DFT results

| Compound | Space group | Functional | Result |
|---|---|---|---|
| Al1 La2 Ni8 Rh1 | Cmmm | DFT (r2SCAN) | Ni–Ni nearest-neighbor distance 2.43 Å; NN Ni–Al separation 2.51 Å; NN Ni–Rh separation 2.52 Å; NN La–Ni separation 2.84 Å |
| Ru-1212 (RuGd-1212) | P4/mbm | DFT (r2SCAN) | NN Cu–O separation 1.92 Å; NN Ru–O separation 1.93 Å; NN Gd–O separation 2.42 Å; NN Sr–O separation 2.63 Å |